Relaxed structures from a DFT study of interstitial H near the interface of SiO2 on Ge(001)

They can include metastable forms and reference structures, such as a clean host or a free molecule. Learned potentials proposed many of the starting structures, and made any amorphous part.

A periodic cell (Ge96H5O71Si30, net moment 1 μB), relaxed in r2SCAN:
202
Lattice="11.3532 0 0 0 11.3532 0 -0.0758 -0.4005 28.642" pbc="T T T"
O 10.822 0.036 -0.001
O 8.252 8.054 0.023
O 0.019 5.707 0.374
O 5.663 11.225 0.388
Ge 7.068 6.957 0.799
Ge 9.923 10.06 0.845
Ge 10.322 4.364 0.866
Ge 6.721 1.117 1.069
Ge 2.035 1.834 1.133
Ge 3.692 3.671 1.076
Ge 4.551 10.036 1.072
Ge 1.2 6.775 1.153
Ge 8.502 5.483 2.152
Ge 0.093 2.746 2.318
Ge 5.721 8.345 2.336
Ge 11.294 8.533 2.279
Ge 8.457 11.303 2.343
Ge 5.507 2.727 2.401
Ge 2.765 5.459 2.444
Ge 2.906 11.287 2.4
Ge 9.871 7.005 3.636
Ge 9.937 1.356 3.704
Ge 7.073 4.14 3.666
Ge 4.244 6.948 3.725
Ge 1.418 9.85 3.727
Ge 7.123 9.791 3.768
Ge 4.262 1.275 3.914
Ge 1.36 4.128 3.902
Ge 8.5 2.758 5.125
Ge 5.683 5.554 5.136
Ge 2.827 8.401 5.132
Ge 11.337 11.261 5.136
Ge 11.269 5.617 5.16
Ge 8.52 8.372 5.163
Ge 5.702 11.193 5.225
Ge 2.809 2.704 5.264
Ge 1.369 1.295 6.621
Ge 7.115 1.311 6.579
Ge 4.263 4.151 6.594
Ge 9.877 4.187 6.579
Ge 1.386 7.004 6.569
Ge 7.074 6.977 6.573
Ge 4.226 9.795 6.595
Ge 9.934 9.817 6.563
Ge 5.671 2.718 8.001
Ge 11.309 2.757 7.978
Ge 2.814 5.571 7.981
Ge 8.473 5.579 8.016
Ge -0.015 8.417 8.011
Ge 5.65 8.38 7.985
Ge 2.8 11.223 8.003
Ge 8.514 11.234 7.985
Ge 4.229 1.292 9.407
Ge 9.913 1.328 9.384
Ge 1.394 4.148 9.409
Ge 7.073 4.146 9.427
Ge 4.23 6.982 9.407
Ge 9.9 6.994 9.432
Ge 1.385 9.836 9.442
Ge 7.061 9.813 9.386
Ge 5.641 -0.14 10.815
Ge 11.312 -0.058 10.822
Ge 2.803 2.705 10.827
Ge 8.494 2.708 10.813
Ge -0.021 5.564 10.834
Ge 5.635 5.557 10.824
Ge 2.826 8.413 10.814
Ge 8.462 8.425 10.834
Ge 7.076 1.272 12.21
Ge 4.235 4.117 12.23
Ge 9.921 4.101 12.234
Ge 1.409 7.016 12.215
Ge 7.029 6.995 12.248
Ge 9.853 9.912 12.215
Ge 1.376 1.312 12.289
Ge 4.218 9.82 12.268
Ge -0.031 8.524 13.53
Ge 5.671 2.662 13.613
Ge 8.469 5.528 13.577
Ge 2.824 5.558 13.606
Ge 2.771 -0.142 13.701
Ge 8.435 -0.089 13.729
Ge 11.309 2.709 13.739
Ge 5.597 8.392 13.711
Ge 9.936 7.015 14.822
Ge 7.091 4.08 15.005
Ge 4.207 1.301 15.058
Ge 1.359 4.242 15.076
Ge 4.154 6.977 15.125
Ge 1.363 9.788 15.147
Ge 7.001 9.801 15.146
Ge 9.862 1.306 15.204
Ge 0.387 6.205 16.21
Ge 3.061 3.038 16.316
Ge 5.501 5.322 16.334
Ge 8.718 8.487 16.291
Ge 2.247 7.871 16.379
Ge 5.552 -0.111 16.519
Ge 8.787 3.097 16.467
Ge 11.035 10.947 16.547
H 9.86 4.168 16.649
O 9.986 9.564 16.85
O 4.217 4.245 16.932
O 6.679 0.965 17.361
O 6.543 5.706 17.734
O 10.835 6.086 17.75
O 2.409 2.339 17.824
O 8.281 7.73 17.817
H 2.534 8.186 17.844
O 4.601 10.435 17.807
O 5.689 8.077 18.141
O 8.325 2.758 18.156
O 11.289 0.012 18.263
Si 6.952 7.099 18.46
Si 7.008 1.939 18.612
O 1.242 4.533 18.699
O 5.778 2.923 18.934
Si 5.155 9.386 18.92
Si 2.145 3.268 19.116
Si 0.104 5.584 19.152
O 8.921 10.641 19.342
Si 10.526 10.736 19.555
O 3.493 3.88 19.73
O 6.388 9.999 19.742
O 0.76 6.85 19.918
O 4.009 8.912 19.938
O 10.991 9.221 19.872
O 7.223 1.122 19.982
Si 5.03 3.716 20.105
O 10.347 4.858 20.056
O 7.267 6.994 20.066
Si 7.6 10.928 20.218
O 1.461 2.44 20.323
O 5.57 5.204 20.312
O 10.845 0.308 20.845
Si 0.439 8.183 20.776
Si 6.837 5.803 21.088
O 9.544 2.575 21.188
O 8.013 4.706 21.203
Si 9.531 4.19 21.272
Si 3.347 8.422 21.32
O 1.805 8.896 21.276
O 3.337 6.795 21.442
O 5.16 3.024 21.567
O 1.613 4.575 21.839
O 7.835 10.672 21.787
Si 10.427 1.426 21.928
Si 1.562 2.925 21.873
O 11.018 7.705 22.124
Si 2.631 5.717 22.442
O 0.342 2.171 22.602
O 6.378 6.201 22.594
O 4.114 9.138 22.552
O 2.88 2.445 22.656
O 10.248 4.593 22.673
Si 4.234 3.301 22.87
O 9.617 0.697 23.129
O 3.827 4.855 23.12
Si 8.121 0.098 23.175
O 7.112 1.342 23.392
O 1.76 6.627 23.462
O 4.786 0.195 23.557
Si 0.336 7.408 23.576
Si 4.239 10.063 23.875
O 5.035 2.762 24.146
Si 9.885 5.124 24.148
O 8.311 5.395 24.119
Si 6.996 6.3 24.095
Si 5.736 1.313 24.235
O 7.351 7.858 24.253
O 0.545 8.825 24.312
O 10.691 6.491 24.441
O 7.847 10.402 24.372
O 2.784 10.239 24.541
O 5.344 9.418 24.872
Si 6.943 9.222 25.007
Si 1.577 9.523 25.326
O 10.188 4.081 25.351
O 6.152 5.754 25.39
O 6.029 1.053 25.814
O 8.282 2.408 26.075
O 0.756 10.58 26.248
H 8.8 7.008 26.267
O 2.242 8.377 26.259
Si 9.22 3.636 26.574
O 7.358 9.078 26.565
Si 6.847 2.075 26.772
Si 6.575 5.007 26.79
O 6.007 3.484 26.865
O 8.197 4.858 26.954
Si 8.55 8.137 27.154
H 9.805 8.931 27.237
Si 0.8 10.849 27.849
O 10.013 3.22 27.914
Si 2.472 8.37 27.853
O 1.657 0.842 28.109
O 6.064 5.872 28.07
O 7.187 1.494 28.225
O 3.977 8.802 28.229
H 3.968 3.631 28.284
O 2.09 6.918 28.415
O 1.489 9.51 28.507

A periodic cell (Ge96H5O71Si30, charge -1), relaxed in r2SCAN:
202
Lattice="11.3532 0 0 0 11.3532 0 -0.0758 -0.4005 28.642" pbc="T T T"
O 2.422 7.529 0.122
O 0.095 5.775 0.354
Ge 9.718 10.169 0.679
Ge 6.917 6.835 0.822
Ge 10.357 4.471 0.895
Ge 4.989 10.247 0.864
Ge 6.417 1.01 1.145
Ge 3.579 3.752 1.104
Ge 1.989 1.842 1.167
Ge 1.17 6.901 1.237
Ge 8.455 5.492 2.174
Ge 11.129 8.667 2.179
Ge 8.363 0.029 2.325
Ge 0.055 2.793 2.34
Ge 5.614 8.381 2.302
Ge 2.981 11.252 2.28
Ge 5.409 2.804 2.409
Ge 2.675 5.518 2.519
Ge 9.795 7.085 3.603
Ge 1.331 9.965 3.62
Ge 9.841 1.416 3.694
Ge 7.003 4.171 3.679
Ge 4.163 7.026 3.741
Ge 7.073 9.804 3.742
Ge 4.155 1.316 3.892
Ge 1.294 4.156 3.948
Ge 11.265 -0.034 5.102
Ge 8.416 2.791 5.136
Ge 5.619 5.618 5.128
Ge 11.191 5.679 5.142
Ge 2.693 8.48 5.08
Ge 8.454 8.414 5.168
Ge 5.631 11.232 5.175
Ge 2.75 2.73 5.289
Ge 4.14 9.843 6.545
Ge 9.88 9.867 6.545
Ge 1.291 1.328 6.618
Ge 7.039 1.328 6.567
Ge 4.208 4.196 6.585
Ge 9.8 4.237 6.562
Ge 7.01 7.019 6.574
Ge 1.316 7.057 6.551
Ge 2.735 -0.095 7.987
Ge 8.451 -0.087 7.972
Ge 5.613 2.751 7.986
Ge 11.237 2.802 7.961
Ge 2.752 5.617 7.959
Ge 8.406 5.615 8.013
Ge 5.565 8.428 7.954
Ge 11.274 8.462 7.998
Ge 4.17 1.325 9.389
Ge 9.852 1.361 9.369
Ge 1.336 4.185 9.385
Ge 7.018 4.171 9.418
Ge 4.171 7.016 9.389
Ge 9.844 7.029 9.418
Ge 6.993 9.844 9.362
Ge 1.332 9.867 9.43
Ge 5.588 -0.108 10.796
Ge 11.258 -0.027 10.806
Ge 2.748 2.739 10.803
Ge 8.442 2.735 10.804
Ge 5.58 5.585 10.806
Ge 11.28 5.595 10.814
Ge 2.773 8.442 10.801
Ge 8.398 8.455 10.811
Ge 7.031 1.29 12.196
Ge 4.185 4.139 12.213
Ge 9.879 4.124 12.217
Ge 1.362 7.036 12.198
Ge 6.983 7.017 12.228
Ge 4.175 9.843 12.249
Ge 9.8 9.932 12.194
Ge 1.333 1.341 12.267
Ge 11.27 8.535 13.506
Ge 5.625 2.676 13.594
Ge 2.782 5.582 13.591
Ge 8.428 5.552 13.557
Ge 2.733 -0.117 13.676
Ge 8.392 -0.07 13.718
Ge 11.273 2.733 13.722
Ge 5.555 8.41 13.691
Ge 9.901 7.024 14.817
Ge 4.175 1.305 15.048
Ge 7.054 4.094 14.975
Ge 1.326 4.263 15.064
Ge 4.124 6.992 15.111
Ge 1.329 9.799 15.102
Ge 6.961 9.808 15.131
Ge 9.837 1.317 15.185
Ge 0.366 6.228 16.206
Ge 3.037 3.055 16.287
Ge 5.475 5.332 16.318
Ge 8.682 8.498 16.278
Ge 8.765 3.119 16.425
Ge 2.22 7.898 16.355
Ge 5.517 -0.118 16.518
Ge 11.02 10.945 16.514
H 9.829 4.201 16.606
O 9.96 9.57 16.826
O 4.197 4.251 16.922
O 6.681 0.949 17.326
O 6.529 5.697 17.718
O 2.396 2.346 17.796
O 10.858 6.124 17.773
O 8.251 7.74 17.809
H 2.496 8.23 17.82
O 4.588 10.432 17.835
O 8.318 2.768 18.116
O 5.653 8.052 18.135
O -0.004 -0.036 18.229
Si 6.93 7.088 18.451
Si 7.021 1.923 18.573
O 1.27 4.551 18.693
O 5.779 2.884 18.913
Si 5.166 9.373 18.927
Si 2.155 3.267 19.094
Si 0.146 5.61 19.162
O 8.988 10.61 19.297
Si 10.589 10.713 19.532
O 3.509 3.843 19.727
O 6.451 9.975 19.672
O 7.278 1.099 19.93
O 0.826 6.856 19.939
O 11.075 9.22 19.913
O 4.078 8.903 20.01
Si 5.049 3.678 20.093
O 10.388 4.893 20.071
O 7.248 6.982 20.057
Si 7.659 10.904 20.155
O 1.458 2.426 20.284
O 5.594 5.161 20.306
O 10.891 0.317 20.797
Si 0.515 8.177 20.823
O 9.587 2.58 21.128
Si 6.849 5.782 21.085
O 8.049 4.709 21.186
Si 9.567 4.192 21.264
O 1.887 8.868 21.345
Si 3.423 8.364 21.381
O 5.198 2.972 21.546
O 3.37 6.734 21.465
O 7.894 10.646 21.719
Si 1.591 2.888 21.838
O 1.648 4.532 21.823
Si 10.461 1.43 21.877
O 11.081 7.686 22.157
Si 2.663 5.653 22.459
O 0.371 2.153 22.577
O 2.91 2.372 22.593
O 6.388 6.167 22.594
O 4.236 8.98 22.635
O 10.275 4.544 22.68
Si 4.263 3.22 22.848
Si 8.18 0.059 23.112
O 9.652 0.705 23.07
O 3.853 4.77 23.123
O 7.14 1.268 23.366
O 1.779 6.53 23.494
O 4.852 0.044 23.582
Si 0.366 7.339 23.617
Si 4.402 9.893 23.968
O 5.04 2.642 24.116
O 8.29 5.235 24.094
Si 7.028 6.216 24.096
Si 5.771 1.209 24.221
Si 9.878 5.048 24.161
O 7.538 7.73 24.239
O 8.004 10.32 24.268
O 10.669 6.43 24.436
O 0.635 8.733 24.372
O 2.963 10.014 24.671
O 5.589 9.304 24.915
Si 7.211 9.116 24.98
O 10.164 4.007 25.37
O 6.137 5.729 25.381
Si 1.659 9.42 25.41
O 6.07 0.962 25.789
O 8.296 2.32 26.233
O 0.865 10.58 26.222
O 2.183 8.288 26.436
O 7.879 9.016 26.432
Si 9.192 3.621 26.62
Si 6.807 1.988 26.811
O 5.994 3.41 26.811
Si 6.53 4.951 26.785
O 8.157 4.856 26.904
H 10.661 7.826 26.858
H 10.621 7.279 27.36
Si 0.753 10.899 27.819
O 10.005 3.297 27.967
Si 2.527 8.53 28.001
Si 7.867 8.864 28.03
O 1.537 0.926 28.119
O 5.928 5.699 28.096
O 3.99 9.189 28.113
O 6.93 1.311 28.25
H 3.871 3.745 28.322
O 10.617 -0.359 28.432
O 8.045 7.326 28.503
O 6.547 9.545 28.578
O 1.436 9.61 28.576

A periodic cell (Ge96H5O71Si30, charge -1), relaxed in r2SCAN:
202
Lattice="11.3532 0 0 0 11.3532 0 -0.0758 -0.4005 28.642" pbc="T T T"
Ge 10.124 5.298 0.293
O 5.74 11.108 0.459
Ge 9.834 10.083 0.679
O 0.465 5.286 0.794
Ge 6.815 6.867 0.844
Ge 6.745 1.068 1.104
Ge 3.626 3.642 1.114
Ge 4.473 10.065 1.113
Ge 1.822 1.924 1.191
Ge 1.349 6.766 1.272
Ge 8.471 5.517 2.118
Ge 11.112 2.928 2.161
Ge 11.221 8.523 2.164
Ge 2.812 -0.001 2.394
Ge 5.481 2.682 2.378
Ge 5.579 8.324 2.392
Ge 8.511 11.265 2.355
Ge 2.835 5.419 2.585
Ge 7.124 4.037 3.626
Ge 9.859 6.998 3.615
Ge 10.058 1.286 3.701
Ge 7.12 9.74 3.726
Ge 1.388 9.787 3.673
Ge 1.273 4.012 3.829
Ge 4.245 1.244 3.916
Ge 4.274 6.882 3.853
Ge 8.537 2.63 5.09
Ge 11.268 5.559 5.116
Ge 2.782 8.34 5.136
Ge 2.78 2.68 5.24
Ge 5.759 5.462 5.154
Ge 8.509 8.337 5.157
Ge 5.699 11.142 5.196
Ge -0.012 11.152 5.157
Ge 9.861 4.133 6.536
Ge 1.374 1.232 6.601
Ge 7.107 1.258 6.566
Ge 4.265 4.088 6.582
Ge 1.35 6.941 6.567
Ge 7.097 6.923 6.582
Ge 9.932 9.747 6.584
Ge 4.205 9.755 6.566
Ge 11.303 2.708 7.941
Ge 5.665 2.659 7.996
Ge 2.813 5.522 7.959
Ge 8.486 5.516 8.013
Ge 5.634 8.332 7.958
Ge 11.32 8.343 8.028
Ge 2.8 11.182 7.998
Ge 8.506 11.183 7.975
Ge 4.231 1.237 9.407
Ge 9.906 1.289 9.363
Ge 1.393 4.091 9.384
Ge 7.066 4.096 9.417
Ge 4.222 6.936 9.389
Ge 9.901 6.922 9.446
Ge 1.38 9.786 9.427
Ge 7.051 9.761 9.37
Ge 11.306 -0.099 10.799
Ge 2.802 2.657 10.812
Ge 8.492 2.663 10.804
Ge -0.013 5.499 10.831
Ge 5.631 5.517 10.811
Ge 2.826 8.369 10.801
Ge 8.452 8.369 10.819
Ge 5.643 11.163 10.812
Ge 7.071 1.232 12.203
Ge 9.921 4.05 12.23
Ge 4.233 4.075 12.216
Ge 1.411 6.967 12.199
Ge 7.021 6.955 12.245
Ge 9.844 9.869 12.189
Ge 1.371 1.269 12.269
Ge 4.218 9.772 12.261
Ge -0.031 8.484 13.499
Ge 5.672 2.631 13.61
Ge 2.828 5.517 13.593
Ge 8.469 5.487 13.565
Ge 2.768 -0.183 13.679
Ge 8.431 -0.132 13.714
Ge 11.311 2.663 13.728
Ge 5.601 8.36 13.717
Ge 9.936 6.984 14.797
Ge 4.192 1.265 15.039
Ge 7.1 4.048 15.009
Ge 1.356 4.206 15.061
Ge 4.159 6.935 15.113
Ge 1.363 9.748 15.119
Ge 9.863 1.257 15.182
Ge 6.998 9.784 15.159
Ge 0.396 6.182 16.18
Ge 3.054 3.005 16.3
Ge 5.502 5.287 16.337
Ge 8.724 8.455 16.274
Ge 2.254 7.839 16.354
Ge 5.537 -0.112 16.527
Ge 8.807 3.051 16.451
Ge 11.035 10.9 16.519
H 9.89 4.117 16.623
O 4.236 4.184 16.916
O 9.995 9.516 16.864
O 6.607 1.016 17.378
O 10.858 6.096 17.73
O 2.41 2.341 17.83
O 6.479 5.685 17.783
O 8.276 7.663 17.782
H 2.527 8.154 17.824
O 4.582 10.443 17.825
O 8.366 2.715 18.149
O 5.693 8.097 18.102
O 11.298 -0.003 18.229
Si 6.931 7.094 18.445
Si 7.019 1.96 18.625
O 1.242 4.537 18.728
Si 5.156 9.384 18.916
O 5.867 3.015 18.995
Si 2.174 3.283 19.116
Si 0.105 5.604 19.14
O 8.926 10.634 19.314
Si 10.53 10.758 19.53
O 3.527 3.915 19.697
O 6.396 9.997 19.727
O 0.754 6.871 19.916
O 11.017 9.264 19.907
O 7.228 1.115 19.982
O 10.308 4.896 20.012
O 4.043 8.882 19.958
Si 5.048 3.765 20.143
O 7.232 7.046 20.056
Si 7.611 10.921 20.2
O 1.523 2.434 20.329
O 5.536 5.258 20.438
O 10.819 0.39 20.782
Si 0.463 8.204 20.787
Si 6.823 5.903 21.137
O 9.502 2.641 21.198
O 7.993 4.795 21.233
Si 9.508 4.259 21.252
Si 3.377 8.41 21.345
O 1.839 8.901 21.288
O 3.333 6.786 21.477
O 5.129 3.015 21.579
O 1.635 4.573 21.832
O 7.859 10.652 21.766
Si 10.402 1.478 21.894
Si 1.573 2.928 21.876
O 11.038 7.729 22.132
Si 2.632 5.708 22.473
O 0.318 2.212 22.574
O 10.264 4.695 22.618
O 6.415 6.42 22.628
O 4.167 9.093 22.581
O 2.861 2.441 22.704
Si 4.227 3.285 22.899
O 9.629 0.708 23.09
Si 8.148 0.078 23.154
O 3.831 4.844 23.152
O 7.131 1.314 23.377
O 4.821 0.158 23.544
O 1.736 6.593 23.492
Si 0.335 7.42 23.591
Si 4.314 10.021 23.903
Si 9.849 5.175 24.096
O 8.266 5.387 24.059
Si 5.76 1.281 24.228
O 5.047 2.725 24.152
Si 6.984 6.336 24.158
O 0.592 8.834 24.311
O 7.93 10.369 24.343
O 10.638 6.54 24.442
O 7.461 7.81 24.582
O 2.865 10.189 24.576
O 5.446 9.411 24.896
Si 7.046 9.268 25.132
O 10.14 4.076 25.24
O 6.045 5.703 25.341
Si 1.628 9.503 25.345
O 6.067 0.994 25.795
O 8.291 2.381 26.089
O 0.826 10.586 26.242
O 2.251 8.332 26.272
Si 9.163 3.686 26.474
H 9.483 7.875 26.68
O 7.46 9.368 26.697
Si 6.854 2.021 26.781
O 5.993 3.413 26.833
O 8.107 4.914 26.785
Si 6.472 4.966 26.753
Si 8.546 8.554 27.606
O 9.998 3.495 27.835
Si 2.467 8.342 27.872
Si 0.829 10.851 27.852
O 5.908 5.736 28.063
H 9.985 6.168 28.077
O 1.686 0.826 28.153
O 7.176 1.422 28.221
H 3.915 3.654 28.337
O 3.962 8.806 28.253
O 2.095 6.883 28.421
O 1.466 9.479 28.501
O 10.741 -0.359 28.564
O 7.832 7.558 28.631

A periodic cell (Ge96H5O71Si30, charge -1), relaxed in r2SCAN:
202
Lattice="11.3532 0 0 0 11.3532 0 -0.0758 -0.4005 28.642" pbc="T T T"
O 11.301 5.605 0.441
O 5.542 11.216 0.373
Ge 7.12 7.097 0.725
H 8.677 7.519 0.692
Ge 9.699 9.932 0.668
Ge 10.22 4.289 0.946
Ge 6.681 1.052 1.026
Ge 3.634 3.599 1.067
Ge 4.551 9.931 1.081
Ge 1.978 1.748 1.154
Ge 1.107 6.725 1.155
Ge 8.305 5.368 2.151
Ge 11.115 8.475 2.185
Ge 0.046 2.668 2.343
Ge 8.407 11.202 2.303
Ge 5.464 2.657 2.377
Ge 2.716 5.413 2.421
Ge 5.744 8.268 2.384
Ge 2.861 11.175 2.378
Ge 9.758 6.89 3.583
Ge 1.299 9.757 3.648
Ge 9.879 1.255 3.685
Ge 7.028 4.005 3.713
Ge 4.212 6.875 3.713
Ge 7.076 9.755 3.795
Ge 4.208 1.193 3.878
Ge 1.321 4.074 3.892
Ge 8.439 2.619 5.141
Ge 5.634 5.459 5.131
Ge 11.204 5.562 5.123
Ge 2.735 8.317 5.073
Ge 8.476 8.293 5.144
Ge 11.282 11.169 5.114
Ge 2.771 2.637 5.238
Ge 5.643 11.144 5.231
Ge 9.826 4.103 6.538
Ge 1.329 6.924 6.546
Ge 4.148 9.717 6.544
Ge 1.321 1.219 6.582
Ge 7.063 1.22 6.612
Ge 4.218 4.072 6.588
Ge 7.021 6.905 6.551
Ge 9.889 9.729 6.551
Ge 11.264 2.685 7.942
Ge 5.585 8.312 7.947
Ge 5.631 2.654 8.005
Ge 2.766 5.498 7.957
Ge 8.429 5.501 7.983
Ge 11.3 8.343 7.997
Ge 8.472 11.138 7.981
Ge 2.751 11.154 7.974
Ge 4.187 1.218 9.386
Ge 9.868 1.259 9.355
Ge 1.353 4.072 9.376
Ge 7.036 4.09 9.419
Ge 4.183 6.912 9.381
Ge 9.861 6.913 9.405
Ge 7.008 9.732 9.363
Ge 1.348 9.769 9.422
Ge 11.274 -0.119 10.791
Ge 2.77 2.643 10.799
Ge 8.462 2.647 10.793
Ge 5.6 5.508 10.811
Ge 11.302 5.489 10.802
Ge 2.794 8.348 10.794
Ge 8.418 8.347 10.8
Ge 5.611 11.151 10.792
Ge 7.037 1.221 12.192
Ge 9.899 4.035 12.21
Ge 4.202 4.059 12.206
Ge 1.378 6.939 12.186
Ge 6.997 6.946 12.239
Ge 4.2 9.753 12.24
Ge 9.814 9.841 12.17
Ge 1.342 1.254 12.25
Ge 8.453 5.475 13.541
Ge 11.282 8.445 13.482
Ge 5.637 2.619 13.603
Ge 2.805 5.503 13.594
Ge 2.744 11.15 13.639
Ge 8.415 -0.146 13.688
Ge 11.297 2.652 13.716
Ge 5.585 8.358 13.717
Ge 9.903 6.958 14.808
Ge 4.147 1.243 15.012
Ge 7.091 4.042 14.975
Ge 1.336 4.193 15.069
Ge 4.15 6.922 15.114
Ge 1.355 9.705 15.058
Ge 9.857 1.224 15.161
Ge 6.995 9.789 15.151
Ge 0.368 6.165 16.195
Ge 3.043 2.988 16.299
Ge 5.526 5.288 16.335
Ge 2.236 7.826 16.346
Ge 8.698 8.441 16.286
Ge 8.806 3.044 16.392
Ge 5.523 -0.096 16.491
H 9.905 4.097 16.542
Ge 11.057 10.849 16.459
O 4.268 4.15 16.839
O 10.023 9.464 16.83
O 6.518 1.123 17.308
O 10.834 6.065 17.745
O 6.486 5.659 17.805
O 8.225 7.694 17.808
H 2.508 8.191 17.803
O 4.59 10.415 17.772
O 2.457 2.382 17.869
O 0.112 -0.091 18.146
O 8.345 2.758 18.087
O 5.616 8.011 18.16
Si 6.909 7.07 18.491
Si 6.984 2.032 18.565
O 1.158 4.483 18.803
Si 5.196 9.394 18.88
O 5.874 3.104 18.993
Si 2.248 3.35 19.143
O 9.036 10.803 19.133
Si 0.107 5.646 19.173
O 6.556 9.99 19.486
Si 10.626 10.804 19.458
O 3.573 4.159 19.557
O 0.818 6.949 19.83
O 7.209 1.143 19.886
O 4.149 9.043 20.039
O 10.978 9.306 19.96
Si 7.699 10.972 20.015
Si 5.032 3.844 20.129
O 7.255 7.031 20.097
O 10.324 5.078 20.151
O 1.814 2.452 20.416
O 10.939 0.5 20.647
O 5.592 5.265 20.586
Si 0.501 8.238 20.763
O 9.592 2.719 21.133
Si 6.885 5.933 21.247
O 1.87 8.97 21.229
Si 9.572 4.324 21.355
O 8.049 4.827 21.37
Si 3.411 8.504 21.363
O 4.948 2.977 21.494
O 3.394 6.876 21.456
O 7.974 10.67 21.56
Si 10.488 1.535 21.796
O 1.735 4.631 21.835
Si 1.677 2.983 21.944
O 11.133 7.679 22.108
O 0.379 2.252 22.527
Si 2.736 5.777 22.463
O 6.523 6.463 22.746
O 4.127 9.165 22.65
O 10.323 4.641 22.756
O 9.693 0.728 22.944
O 2.861 2.554 22.945
Si 4.27 3.347 22.923
Si 8.212 0.099 22.952
O 3.952 4.93 23.128
O 7.177 1.315 23.193
O 4.822 0.251 23.519
O 1.853 6.642 23.503
Si 0.436 7.441 23.579
Si 4.339 10.12 23.944
Si 5.862 1.331 24.129
O 5.23 2.817 24.081
O 7.981 10.346 24.07
Si 9.971 5.19 24.236
O 8.398 5.458 24.206
O 0.691 8.897 24.212
Si 7.091 6.375 24.287
O 10.781 6.568 24.481
O 7.498 7.868 24.706
O 2.923 10.281 24.693
O 5.527 9.532 24.879
Si 7.138 9.399 25.051
Si 1.645 9.539 25.339
O 10.294 4.138 25.425
O 6.196 5.711 25.481
O 6.208 1.015 25.679
O 8.398 2.402 26.06
O 0.75 10.556 26.226
O 2.211 8.336 26.261
O 7.744 9.763 26.503
Si 9.294 3.643 26.613
Si 6.963 2.005 26.725
O 6.101 3.389 26.833
Si 6.631 4.931 26.871
H 9.039 7.606 26.93
O 8.268 4.87 26.957
Si 8.19 8.627 27.586
Si 0.696 10.782 27.837
Si 2.385 8.305 27.867
O 10.013 3.159 27.966
O 1.521 0.785 28.139
O 7.222 1.351 28.163
O 6.123 5.589 28.248
O 6.788 8.098 28.17
H 3.914 3.539 28.269
O 3.884 8.701 28.277
O 1.954 6.848 28.377
O 1.398 9.452 28.5
O 10.593 10.855 28.52
